First-principles data

## Au2SrSiS3Se (P1, no. 1)
r2SCAN meta-GGA results
conduction-band effective mass: 0.30 mₑ